{"formula": "hexagonal Au3 Ca3 Mg2", "sg": "P63/mcm", "case": "neutral Mg on the Ca site (Mg_Ca), 32 atoms per supercell, pure elements as reference", "xc": "AM05", "remark": "doubtful: it includes the strain energy of another functional's geometry", "formation energy E_f [eV]": 0.50}
{"formula": "tetragonal Al4 Cu1 Mo1", "sg": "P4/mmm", "case": "(101) slab, 10.1 Å slab", "xc": "HSE06 hybrid DFT", "work function Φ [eV]": 4.40}
{"formula": "triclinic Cl7 K4 Rb2 Se1 Tl2", "sg": "P1", "case": "intermediate pair", "xc": "HSE06 hybrid DFT", "closest separation of the Se atom pair [Å]": 2.406}
{"formula": "tetragonal Co1 Fe5 Ni4", "sg": "P4/m", "case": "(101) slab, 8.9 Å slab", "xc": "PBEsol+DMFT", "max. long-lived d moment (PM state) [μB]": 2.781, "instantaneous d-shell moment (maximum over sites) [μB]": 2.902}